HSE06-D3(BJ)//r2SCAN+rVV10 predicts that the reaction C2H4(g) → C2H4* (addition to dangling bonds; one C atom bonds to each site) at the two atoms of one dimer (bare Si and bare Si) on otherwise H-passivated Si(001)-2×1 surface (2.36 nm² surface cell) (remark: not checked against measurements) has an adsorption energy before reaction (negative if bound) of -0.70 eV and a reaction energy (from the separated reactants to the product) of -2.47 eV.

rev-vdW-DF2//r2SCAN+rVV10 gives the reaction O-H* + SiHMe(OEt)2 → O-SiHMe(OEt)* + EtOH (first ligand exchange) on amorphous SiO$_{2}$ with a surface OH concentration of 4.1 per nm² (1.45 nm² surface cell) (remark: not checked against measurements; one patch of a glass that a learned potential made) an adsorption energy before reaction (negative if bound) of -1.21 eV, a reaction energy (from the separated reactants to the separated products) of -0.65 eV, a reaction energy (from the separated reactants to the separated products, at the best site found) of -0.84 eV, a reaction energy (from the separated reactants to the adsorbed products, before desorption) of -1.16 eV and a desorption energy of the gaseous product of 0.51 eV.